Simulation summary

K2BaMo2O8 (R-3m)
functional: CHGNet 0.3.0 (machine-learned potential)
volume per atom: 18.2 Å³/atom

PtP2 (Pa-3), on the lattice of PtAs2
functional: HSE06
theoretical E_g: 0.89 eV

TaIr2Cu (I4/mmm)
functional: PET-OMat-S (machine-learned potential)
shear modulus (VRH average): 96.66 GPa
polycrystalline Young's modulus (Hill): 257.4 GPa
elastic tensor component C11: 334.0 GPa
elastic tensor component C12: 185.6 GPa
elastic tensor component C13: 230.6 GPa
elastic tensor component C33: 339.5 GPa

NbSTe (P3m1), on the lattice of VSTe
functional: r2SCAN
theoretical E_g: 0.00 eV

YRhIn2 (Cmcm), +1.6% biaxial strain in the (100) plane
functional: CHGNet 0.3.0 (machine-learned potential)
remark: without LO-TO splitting
maximum zone-center phonon frequency (no LO-TO splitting): 124 cm-1

TiAuAg2 (I4/mmm)
functional: AM05+SOC
net magnetic moment μ: 0.05 μB per atom

MgPt2Ni (Cmmm), +4.5% shear strain between [010] and [100]
functional: PBEsol
remark: without LO-TO splitting
maximum zone-center phonon frequency (no LO-TO splitting): 355 cm-1

Mg3Sc2Fe (P4/mmm)
functional: r2SCAN
volume per atom: 20.3 Å³/atom

Ba2OsBiO6 (R-3), at 6 GPa
functional: HSE06
remark: not the ground state
min. optical phonon freq. at Γ (imag. as negative): 39.26 cm-1

BaNbNiAs2 (I-4m2)
functional: r2SCAN
ΔE_f: -0.84 eV/atom

GeBi2SeTe3 (R3m)
functional: HISS
theoretical min. direct gap: 0.330 eV

YZrB4 (P6/mmm), 1 + 1 superlattice
functional: r2SCAN
density of states N(E) averaged over approximately E_F ± 0.4 eV: 0.225 states/eV per atom
Drude plasma energy ħω_p averaged over directions: 5.262 eV
in-plane Drude plasma frequency: 5.451 eV
Drude plasma frequency for light polarized along c: 4.862 eV
product of resistivity and electron mean free path, averaged over directions: 13.06 10⁻¹⁶ Ω m²
(ρλ)_ab: 12.10 10⁻¹⁶ Ω m²

TiNi4Al5 (P4/mmm)
functional: r2SCAN
intrinsic resistivity at 300 K: 12.9 micro-ohm cm

K4Na3LiS2Se2 (Fmm2)
functional: r²SCAN+SOC
electron effective mass: 0.30 m_0

CoPd5 (P-62m), +1.5% biaxial strain in the (10-10) plane
functional: HSE06
remark: doubtful: the cells may be in different spin or electronic states, so their differences needn't come from the stated change
density of states N(E) averaged over approximately E_F ± 0.2 eV: 0.540 states/eV per atom
spin polarization around the Fermi energy: -59.88 %
largest atomic spin magnetic moment: 2.686 μB
elastic strain energy: -59.89 meV/atom
average in-plane stress (tensile positive): 3.180 GPa

Ag2Pd2Al3 (Imm2)
functional: PBEsol
ΔE_f: -0.45 eV/atom

Na2InYIBr5 (P1)
functional: PET-MAD-S 1.6 (machine-learned potential)
K_0: 16 GPa

Cu2ZnI4 (I-42m)
functional: PET-MAD-S 1.6 (machine-learned potential)
shear modulus (VRH average): 12.51 GPa
polycrystalline Young's modulus (Hill): 31.99 GPa
elastic tensor component C11: 32.86 GPa
elastic tensor component C12: 17.65 GPa
elastic tensor component C13: 20.24 GPa
elastic tensor component C33: 35.48 GPa

Pb4CdSTe4 (R-3m), +0.8% biaxial strain in the (0001) plane
functional: LDA
elastic strain energy: 0.855 meV/atom
average in-plane stress (tensile positive): 0.562 GPa

In5Al2As5P2 (R3m)
functional: PBEsol
remark: doubtful: the gap is so narrow that the bands may be inverted
electron effective mass: 0.03 m_0

Ti4ZnInO2 (P-6m2), +1.2% biaxial strain in the (10-10) plane
functional: PBEsol
remark: without LO-TO splitting
maximum zone-center phonon frequency (no LO-TO splitting): 498 cm-1

MoNbW2C2 (Pm)
functional: SevenNet-0 (machine-learned potential)
volume per atom: 13.0 Å³/atom

ZrTi3Cu4 (P4mm)
functional: r2SCAN
ΔE_f: -0.12 eV/atom

InAlP2 (P-4m2), +3% biaxial strain in the (001) plane
functional: WC
elastic strain energy: 12.74 meV/atom
average in-plane stress (tensile positive): 2.848 GPa

TaNbCo3Cu (R3m)
functional: SevenNet-l3i5 (machine-learned potential)
elastic tensor component C44: 45.43 GPa
ν_VRH: 0.369
v_L (polycrystal): 5.226 km s⁻¹
transverse elastic wave velocity in the polycrystal: 2.378 km s⁻¹
Debye temperature derived from elastic moduli: 338.9 K

MgYScNi2 (I-4m2)
functional: mBEEF
density of states N(E) averaged over approximately E_F ± 0.2 eV: 0.792 states/eV per atom

NbV2Si6 (C222)
functional: HISS
density of states N(E) averaged over approximately E_F ± 0.2 eV: 0.300 states/eV per atom

KBeAs (P-6m2)
functional: HSEsol
min. optical phonon freq. at Γ (imag. as negative): 109.7 cm-1

CrSi2 (P6422)
functional: MS-PBEl
theoretical min. direct gap: 0.889 eV
expt.: smallest direct gap = 0.67 eV (optical absorption)

Mg4AlSn (P4/mmm)
functional: PET-MAD-S 1.6 (machine-learned potential)
volume per atom: 25.1 Å³/atom

SrCd2Ag3 (P6/mmm)
functional: TM
remark: doubtful: it includes the strain energy of another functional's geometry
ΔE_f: -0.17 eV/atom

BiGaO3 (Cm), at 9 GPa
functional: r²SCAN+D3(BJ)-ATM
volume per atom: 11.8 Å³/atom